formula & space group & functional & energy of formation [eV per atom] \\
\hline
BaPtSn & P-6m2 & r2SCAN & -0.84 \\